Computed values

| Formula | System | Method | Remark | Result |
|---|---|---|---|---|
| amorphous In-Ga-O with In:Ga = 1:2 | O atom (bonded to 1 In and 2 Ga at 1.85 to 2.06 Å), defect-free, quenched sample 3 | LAK on r²SCAN geometries | such values missed their lab check; a learned potential made the glass | C_Q (e²qQ/h) of ¹⁷O 4.92 MHz |
| amorphous In-Zn oxide (In:Zn = 2:1) | O atom (bonded to 2 In and 1 Zn at 1.93 to 2.12 Å) (the higher in coupling of 2 such), defect-free, quenched sample 8 | LAK on r²SCAN geometries | such values missed their lab check; a learned potential made the glass | C_Q (e²qQ/h) of ¹⁷O 4.49 MHz |
| a-InGaZnO (In:Ga:Zn = 2:1:3) | O atom (bonded to 2 In and 2 Zn at 1.97 to 2.23 Å), defect-free, quenched sample 6 | LAK on r²SCAN geometries | such values missed their lab check; a learned potential made the glass | C_Q (e²qQ/h) of ¹⁷O -1.77 MHz |
| amorphous In-Ga oxide (In:Ga = 1:1) | O atom (bonded to 3 In and 1 Ga; 3.38 Å from the defect) at an O vacancy with one H 2.4 Å away (charge -1; as H on metal; the missing O was bonded to 1 In and 2 Ga; the metals nearest to the vacant site are Ga at 1.3 Å, In at 1.9 Å, Ga at 2.2 Å, Ga at 3.6 Å and In at 3.6 Å) | DFT-r2SCAN | such values missed their lab check; a learned potential made the glass; metals trap two of the electrons, and in HSE06 such forms are almost never as stable as charge +1 | C_Q (e²qQ/h) of ¹⁷O 1.26 MHz; quadrupolar asymmetry parameter η_Q 0.68 |
| a-InGaZnO (In:Ga:Zn = 2:1:2) | O atom (bonded to 1 In, 1 Ga and 1 Zn; 3.03 Å from the defect) at interstitial H (charge +1; as a hydroxyl; nearest metals Ga at 2.4 Å, Zn at 2.4 Å, Ga at 2.9 Å, Zn at 3.0 Å and In at 3.3 Å) | LAK on r²SCAN geometries | such values missed their lab check; a learned potential made the glass | C_Q (e²qQ/h) of ¹⁷O -3.35 MHz |
| a-InGaZnO (In:Ga:Zn = 1:4:1) | O atom (bonded to 1 In and 2 Ga at 1.84 to 2.39 Å), defect-free, quenched sample 3 | LAK on r²SCAN geometries | such values missed their lab check; a learned potential made the glass | C_Q (e²qQ/h) of ¹⁷O -4.86 MHz |
| amorphous In-Ga-O with In:Ga = 3:1 | O atom (neighbours In at 2.13 Å (which has 5 O), In at 2.17 Å (6 O), In at 2.33 Å (4 O), In at 2.33 Å (6 O); 2.11 Å from the defect) at an O vacancy holding one H (charge -1; as H on metal; the missing O was bonded to 3 In and 1 Ga; nearest metals In at 1.9 Å, In at 2.0 Å, Ga at 2.1 Å, In at 2.7 Å and Ga at 3.7 Å) | HSE06 on r²SCAN geometries | such values missed their lab check; a learned potential made the glass; it may ionize in a larger cell; metals trap two of the electrons, and in HSE06 such forms are almost never as stable as charge +1; the sign means little, as η is near 1 | C_Q (e²qQ/h) of ¹⁷O 1.67 MHz; quadrupolar asymmetry parameter η_Q 0.99 |
| a-InGaZnO4 | O atom (bonded to 1 Ga and 2 Zn; 2.70 Å from the defect) at interstitial H (charge +1; as a hydroxyl; nearest metals Ga at 2.6 Å, In at 2.7 Å, In at 2.7 Å, Ga at 3.0 Å and Zn at 3.4 Å) | DFT-r2SCAN | such values missed their lab check; a learned potential made the glass; includes a lasting rearrangement of the glass | C_Q (e²qQ/h) of ¹⁷O 6.25 MHz; quadrupolar asymmetry parameter η_Q 0.22 |
| amorphous Ga-Zn-O with Ga:Zn = 1:1 | O atom (bonded to 2 Ga and 2 Zn; 3.04 Å from the defect) at interstitial H (charge -1; as H on metal; nearest metals Zn at 1.6 Å, Zn at 1.8 Å, Ga at 3.1 Å, Ga at 3.1 Å and Zn at 3.3 Å) | HSE06 on r²SCAN geometries | such values missed their lab check; a learned potential made the glass; usually not the lowest form at this charge | C_Q (e²qQ/h) of ¹⁷O -3.13 MHz |
| amorphous In-Ga-O with In:Ga = 2:1 | O atom (bonded to 3 In and 1 Ga; to 2 In and 1 Ga without the defect; 2.93 Å from the defect) at an O vacancy with one H 2.6 Å away (charge -1; as H on metal; the missing O was bonded to 3 In and 1 Ga; the metals nearest to the vacant site are In at 1.7 Å, Ga at 2.2 Å, In at 2.2 Å, Ga at 2.5 Å and Ga at 3.5 Å) | LAK on r²SCAN geometries | such values missed their lab check; a learned potential made the glass; metals trap two of the electrons, and in HSE06 such forms are almost never as stable as charge +1 | C_Q (e²qQ/h) of ¹⁷O 3.74 MHz |
| a-InGaZnO (In:Ga:Zn = 1:3:6) | O atom (bonded to 3 Zn; 2.77 Å from the defect) at an O vacancy holding one H (charge -1; as H on metal; the missing O was bonded to 4 Zn; nearest metals Zn at 1.6 Å, Zn at 1.8 Å, Zn at 1.8 Å, Zn at 2.3 Å and Zn at 3.1 Å) | HSE06 on r²SCAN geometries | such values missed their lab check; a learned potential made the glass; metals trap two of the electrons, and in HSE06 such forms are almost never as stable as charge +1 | C_Q (e²qQ/h) of ¹⁷O 3.00 MHz |
| a-InGaZnO (In:Ga:Zn = 1:1:2) | O atom (bonded to 1 In, 1 Ga and 1 Zn; 2.98 Å from the defect) at an O vacancy with one H 2.1 Å away (charge -1; as H on metal; the missing O was bonded to 1 Ga and 3 Zn; the metals nearest to the vacant site are Ga at 1.5 Å, Zn at 1.7 Å, Zn at 1.8 Å, Zn at 2.0 Å and Zn at 3.3 Å) | HSE06 on r²SCAN geometries | such values missed their lab check; a learned potential made the glass; it may ionize in a larger cell; metals trap two of the electrons, and in HSE06 such forms are almost never as stable as charge +1 | C_Q (e²qQ/h) of ¹⁷O 4.66 MHz |
| amorphous In-Zn oxide (In:Zn = 5:1) | O atom (bonded to 4 In; 3.13 Å from the defect) at interstitial H (charge -1; as H on metal; nearest metals In at 1.8 Å, In at 1.9 Å, In at 2.1 Å, Zn at 3.1 Å and In at 3.4 Å) | HSE06 on r²SCAN geometries | such values missed their lab check; a learned potential made the glass; the structure isn't a minimum in HSE06; usually not the lowest form at this charge | C_Q (e²qQ/h) of ¹⁷O 2.54 MHz |
| amorphous Ga-Zn-O with Ga:Zn = 5:1 | O atom (bonded to 3 Ga; 2.39 Å from the defect) at an O vacancy holding two H (charge 0; as two H on metals; the missing O was bonded to 3 Ga; nearest metals Ga at 1.7 Å, Ga at 1.9 Å, Ga at 2.1 Å, Zn at 2.9 Å and Ga at 3.0 Å) | DFT-r2SCAN | such values missed their lab check; a learned potential made the glass | C_Q (e²qQ/h) of ¹⁷O 4.57 MHz; quadrupolar asymmetry parameter η_Q 0.43 |
| a-InGaZnO (In:Ga:Zn = 1:2:1) | O atom (bonded to 2 Ga and 1 Zn; 3.79 Å from the defect) at an O vacancy (charge +2; the missing O was bonded to 2 In, 1 Ga and 1 Zn; nearest metals Ga at 2.1 Å, In at 2.3 Å, Zn at 2.6 Å, In at 3.1 Å and Zn at 3.3 Å) | LAK on r²SCAN geometries | such values missed their lab check; a learned potential made the glass | C_Q (e²qQ/h) of ¹⁷O 4.67 MHz |
| amorphous Ga-Zn oxide (Ga:Zn = 1:5) | O atom (bonded to 3 Ga; 2.44 Å from the defect) at an O vacancy holding one H (charge -1; as H on metal; the missing O was bonded to 1 Ga and 3 Zn; nearest metals Ga at 1.6 Å, Zn at 1.8 Å, Zn at 2.1 Å, Zn at 2.7 Å and Ga at 3.2 Å) | LAK on r²SCAN geometries | such values missed their lab check; a learned potential made the glass; metals trap two of the electrons, and in HSE06 such forms are almost never as stable as charge +1 | C_Q (e²qQ/h) of ¹⁷O 5.18 MHz |